With PET-MAD-S 1.6 (machine-learned potential), we obtain for Na2Li2AgCl3Br2 (space group Imm2, No. 44) (remark: doubtful: the cell and its end members may not have kept one structure) an energy of mixing from Na4AgCl3Br2 and Li4AgCl3Br2 in the Immm structure of 12.75 meV/atom.